Computed values

Crystal & Space group & Case & Method & Remark & Result \\
\hline
bare Mo(110) & - & full inhibitor layer of methanethiol (bound by MeSH → CH3S* + ½ H2), 1.54 nm² cell, 7.8 molecules per nm² & r2SCAN+rVV10 & its electronic state is in doubt & largest pinhole diameter after desorption of the least strongly bound molecule 1.2 Å; fractional surface coverage by the molecules' van der Waals spheres 0.98; diameter of the largest opening between the molecules 0.6 Å; average elevation of the molecules' outermost atoms above the surface 4.2 Å \\
OH⁻-mediated Ge–Si bond scission in the SiGe model cluster Ge(OH)₃-SiH₃ in water & - & plus 3 explicit H2O, etchant conc. 1 M, proceeding associatively & PBE0-D3(BJ)/SMD//B3LYP-D4 & this method missed its lab check & relative free energy of the product complex (PC) at 25 °C, with the sum of the isolated reactants set to zero -12.0 kJ mol⁻¹ \\
AlF₂I surface species on an Al₃Ta(110) slab with aluminum termination & - & - & detailed balance with unit sticking on rev-vdW-DF2 & this method missed its lab check on binding energies & log10(k_des/s⁻¹) at 200 °C -8.5; log10(k_des/s⁻¹) at 300 °C -4.0; log10(k_des/s⁻¹) at 400 °C -0.8 \\
dehydrated amorphous SiO₂ with strained, exposed Si sites and 1.4 free OH/nm² & - & Si atom (in F3Si; bonded to 3 F, and to O of the surface) of reacted SiF4 (split into F3Si (on O) and F (on Si)), θ = 0.69 nm⁻² & HSE06 ΔSCF on r2SCAN+rVV10 geometries & not checked against measurements; one small patch, and a learned potential made the glass; the surface is metastable, as it has a lower form; other products may be lower & ΔBE(Si 2p3/2) vs. gas-phase SiF₄ (reference Si bonded to 4 F) -1.35 eV \\
polar orthorhombic HfO₂ & No. 29 & Co interstitial (Coᵢ) & r2SCAN with HSE06 band edges & a lower state may be missing; such peaks were too low in GaN & peak emission energy Eem for electron capture at charge +2 (if radiative) 2.27 eV \\
amorphous InGaZnO₄ surface with OH at an areal density of 6.9 nm⁻² & - & Hf atom (in Cl2Hf; bonded to 2 Cl, and to 2 O of the surface) of the adsorbed product of the step O-H* + O-HfCl3* → (O)2HfCl2* + HCl (earlier: HfCl4 binds at O-H and loses Cl as HCl), θ = 0.86 nm⁻² & PBEsol ΔSCF on r2SCAN+rVV10 geometries & not checked against measurements; one small patch, and a learned potential made the glass; the surface is metastable, as it has a lower form; the product may have lower forms; less sure for a transition metal in a compound & ΔBE(Hf 4f7/2) vs. gas-phase HfCl₄ (reference Hf bonded to 4 Cl) -3.36 eV \\
C & Fd-3m & F on C's site, charge -1, spin 1, about C3v symmetry, nucleus: C with 4 C at 1.54 to 1.55 Å, 2.51 Å from the atom with the most spin, mean of 3 alike & HSE06 hybrid DFT & - & ¹³C Fermi contact term a 7.08 MHz; b(¹³C) (where A∥ = a + 2b) -0.73 MHz; Voronoi spin population of the atom 0.013 electrons; spin-up minus spin-down s occupation in the atom's PAW sphere 0.002 electrons; site-projected net spin of p character (PAW sphere) 0.010 electrons \\
Si-Si bond cleavage in Si(OH)₃-SiH₃ (a cluster model of silicon) by HF in aqueous solution & - & 1 further explicit water, etchant at 1 mol/L, associative path & PBE0-D3(BJ)/SMD//B3LYP-D4 & this method missed its lab check & ΔG‡(25 °C, largest rise from reactants or any earlier minimum) 99.6 kJ mol⁻¹; log₁₀(k_TST/s⁻¹) per bond (25 °C, [etchant] = 1 M) -4.7 \\
CH3CH2CH2CH adsorbed on Si-terminated C54-TiSi2(111) & - & - & rev-vdW-DF2 & - & shortest C–Si bond length between adsorbate and surface 1.90 Å; shortest C–Ti bond length between adsorbate and surface 2.46 Å; shortest H–Ti bond length between adsorbate and surface 2.09 Å; d_max(C-C) within the adsorbate 1.55 Å \\
fourth transition state in the aqueous cleavage of the Si-Sn bond of SiF3-SnH3 (a cluster model of SiGeSn) by water & - & 3 further explicit waters, in pure water, associative path; at this point: H transfer & ωB97M-V/SMD//B3LYP-D4 & - & IAO charge on the central Si atom 2.13 e; IAO partial charge of the leaving tin atom 0.08 e \\
strontium-doped ZrO₂ in the polar Pca2_1 phase, Sr on 3.12% of cation sites with compensating V_O on 1.56% of O sites & - & epitaxial constraint: polar phase (001), biaxial strain +2%, orientation of lowest energy for this phase, 1 SQS, Zr₃₁SrO₆₃ & r2SCAN meta-GGA & not checked against measurements & calculated VBM–CBM gap (counting any defect levels) 4.0 eV \\
surface reaction [Rh(CH₃C(O)CHC(CH₂)O)(acac)]_ad → [Rh(acac)]_ad + [CH₃C(O)CHC(CH₂)O]_ad on the (211) facet of Rh & - & acac: acetylacetonate & RPBE//rev-vdW-DF2 & - & activation energy (Ea) relative to the adsorbed reactant state 0.96 eV \\
amorphous In-Ga-Zn oxide (In:Ga:Zn = 1:1:2) & - & Zn atom (bonded to 4 O; to 5 O without the defect; 2.27 Å from the defect) at an O vacancy holding one H (charge +1; as H on metal; the missing O was bonded to 1 In and 3 Zn; nearest metals Zn at 1.8 Å, In at 2.1 Å, Zn at 2.3 Å, Zn at 2.5 Å and Zn at 3.6 Å) & r2SCAN meta-GGA & not checked against measurements; a learned potential made the glass; without the cell's charged background, about 0.2 eV higher per unit of positive charge; with the core hole its sign may differ & initial-state zinc 1s core-electron binding energy minus its mean value in the film without defects 0.77 eV; Zn 1s BE shift (initial state only, same atom, defective minus pristine) 0.69 eV \\
amorphous Si₃N₄ with 4.3×10¹⁴ cm⁻² NH₂ and 4.3×10¹⁴ cm⁻² NH & - & tris(dimethylamino)silane adsorbed, 10 Pa gas pressure, 1.16 nm² cell & transition-state theory on optB88-vdW//r2SCAN+rVV10 & not checked against measurements; one patch of a glass that a learned potential made; the reference surface relaxed to a lower form; the slab has a lower form & log10 θeq of the intact molecule at 250 °C, neglecting reactions -5.5 \\
silver–osmium neutral-atom pair in isolation & - & energetically most favorable electronic state identified & scalar-relativistic r2SCAN & - & energy of the second-lowest electron configuration found relative to the lowest at r = 1.1 Å 0.81 eV; energy of the second-lowest electron configuration found relative to the lowest at r = 1.2 Å 0.58 eV; energy of the second-lowest electron configuration found relative to the lowest at r = 1.3 Å 0.68 eV; energy of the second-lowest electron configuration found relative to the lowest at r = 1.4 Å 0.92 eV; energy of the second-lowest electron configuration found relative to the lowest at r = 1.5 Å 0.92 eV; energy of the second-lowest electron configuration found relative to the lowest at r = 1.6 Å 0.39 eV \\
wurtzite AlN with Dy on 33.3% of the cation sites & - & stress-free, one quasi-random Al32Dy16N48 cell, single domain & HSE06 hybrid DFT & not checked against measurements & e33 1.96 C/m2; e31 -0.77 C/m2; e15 -0.39 C/m2; e31,f -1.78 C/m2 \\